Calculated properties

Rb$_{3}$BaSbTe in P-6m2, no. 187, element: Ba by r²SCAN+rVV10, harmonic -> square root of the one-axis MSD of barium atoms at 298 K from vdW-corrected r²SCAN 0.177 Å